Simulation summary

With DFT (r2SCAN), we obtain for an In atom (neighbours O at 2.10, 2.10, 2.13 and 2.14 Å; H at 2.06 Å; nearest metal Zn at 3.05 Å; 2.06 Å from the defect) at interstitial H (charge 0; as H on metal; nearest metals Zn at 1.8 Å, In at 2.1 Å, In at 2.7 Å, Ga at 3.2 Å and In at 3.5 Å) in a-InGaZnO4 (cooling rate 270 K/ps) (remark: a learned potential made the glass; the structure isn't a minimum in HSE06; this form is never the stable one in HSE06) a net s spin on the atom (in its PAW sphere) of -0.009 electrons, a net p spin on the atom (in its PAW sphere) of 0.006 electrons and a net d spin on the atom (in its PAW sphere) of 0.018 electrons.